Calculated properties

PBEsol gives CuAgV₂O₆ (Immm, No. 71) (remark: doubtful: the cell and its end members may not have kept one structure) an energy of mixing ΔE_mix (reference states: CuVO₃ and AgVO₃, both in space group Im-3) of -14.33 meV/atom.